Zr3Cu (P4/mmm)
functional: r2SCAN
phonon-limited resistivity at 300 K along the best direction in r2SCAN: 39.71 μΩ cm
ratio of the highest to the lowest resistivity by direction in r2SCAN: 1.66
phonon-limited resistivity at 77 K by Ziman's formula in r2SCAN: 8.67 μΩ cm
rise of the phonon-limited resistivity with temperature at 300 K in r2SCAN: 0.35 % per K
Drude lifetime of the electrons at 300 K in r2SCAN: 9.2 fs
plasma energy in r2SCAN: 3.41 eV

LiCrS2 (I41/amd)
functional: r2SCAN
formation energy: -1.17 eV per atom

K2HfS2F2 (C2/m)
functional: r²SCAN+rVV10
formation energy: -2.65 eV per atom

La2Mg3P4 (P63/mmc), temperature: 300
functional: Boltzmann equation in PET-MAD, on a structure that the potential relaxed and DFT didn't
share of the lattice thermal conductivity that is tunnelling between modes at 300 K by the Boltzmann equation in a learned potential: 4 %
share of the heat-carrying phonons' scattering that is by four-phonon collisions at 300 K by the Boltzmann equation in a learned potential: 6 %
free path beyond which half of the heat is carried at 300 K by the Boltzmann equation in a learned potential: 22.4 nm

NaSrHg2 (Fm-3m), wavelength: 800, thickness: 10
functional: PBEsol
yellowness b*: 43
chroma C*: 44
share of sunlight that a flat surface absorbs: 23 %
transmittance of daylight through a film 10 nm thick: 72 %
width of the hyperbolic range of photon energy: 0.00 eV
contrast of the reflectance between polarisations at 800 nm: 0 points

MgTaN2 (R-3m)
functional: r2SCAN
density: 9.31 g/cm³
energy above competing phases: 94 meV/atom
states at Fermi level: 0.25 per eV per atom

Na2Sr2PbO5 (P-1)
functional: Slack's formula on r²SCAN's elastic constants
lattice thermal conductivity at 300 K by Slack's formula: 4.8 W/(m K)

Ti6CO2 (P-31m)
functional: r2SCAN
formation energy: -1.54 eV per atom

ScZr2CTe (Cmcm)
functional: r²SCAN, for the best-conducting or the mean polarisation
energy of the lowest plasmon for the best-conducting or the mean polarisation: 17.91 eV

CrB-type YSi (Cmcm)
functional: r2SCAN
resistivity at 300 K: 23.7 μΩ cm
measured: resistivity = 51 μΩ cm (293 K)

RbNa2CuO2 (Pnnm)
functional: r2SCAN
density: 3.54 g/cm³
energy above competing phases: -13 meV/atom
cohesive energy: 3.30 eV/atom

CaGaSn (Pnma)
functional: r2SCAN
width of the hyperbolic range of photon energy: 0.00 eV
chroma C*: 4
lightness L*: 79
redness a*: -1
yellowness b*: -4
least plasma energy over polarisations: 3.00 eV

InAlO3 (P63/mmc)
functional: HSE06
theoretical band gap: 4.10 eV

CHAsO (Pmn21)
functional: HSE06
theoretical band gap: 3.80 eV

Ag5Ba2YS6 (C2/m)
functional: r2SCAN
density: 5.58 g/cm³
energy above competing phases: -16 meV/atom
cohesive energy: 4.12 eV/atom

LiBiS2 (R-3m)
functional: HSE06
theoretical band gap: 1.99 eV